First-principles data

Formula, Symmetry, Case, Functional, Remark, Result
TiMnV4Mo2, "Pmmm, orthorhombic", 1 + 1 superlattice, PET-OMat-S (machine-learned potential), -, formation energy -0.07 eV atom⁻¹
Al2SSe2, "I4_1md, tetragonal", -, RS-DDH, -, calculated VBM–CBM gap 4.06 eV
Cd3Hg3S4Se2, P1, 1 + 1 superlattice, Stillinger-Weber (force field), -, θ_D^el 238.2 K
TiCu2Al, "P4/mmm, tetragonal", -, MACE-MPA-0 (machine-learned potential), doubtful: it relaxed to a cell whose proportions differ from the given one's by over 8%, formation energy -0.21 eV atom⁻¹
TiGaRuIr, P3m1, 3 + 3 superlattice, DFT (PBEsol), -, D(E) averaged from about 0.4 eV below to about 0.4 eV above E_F 0.328 states/eV per atom; Hill-averaged shear modulus G_H 112.8 GPa; Young's modulus E in the Hill approximation 292.9 GPa; Hill-averaged Poisson ratio 0.298; v_L (polycrystal) 5.660 km s⁻¹; polycrystalline shear wave velocity 3.033 km s⁻¹
TiWMn, I4mm, -, SCAN, -, D(E) averaged from about 0.4 eV below to about 0.4 eV above E_F 0.454 states/eV per atom
Nb6CoRh, "Pm-3, cubic", 1 + 1 superlattice, r2SCAN-L, doubtful: it includes the strain energy of another functional's geometry, formation energy -0.15 eV atom⁻¹
CrB-type yttrium monosilicide, -, -, mBEEF, -, cell volume per atom 21.6 Å^3/atom